DFT results

Task: estimate the r2SCAN+rVV10 result for the etch step (*O)2SiF2 + CF4(g) → (*O)SiF3 + *OCF3 (CF4 breaking the Si-O back bond; once the site has reacted with 1 HF) on α-cristobalite SiO2(101) surface with a coverage of 4.9 F/nm² (cell area 1.63 nm²) (remark: so low a frequency is only rough).
Answer: ν_imag(TS) (lower bound) 189 cm-1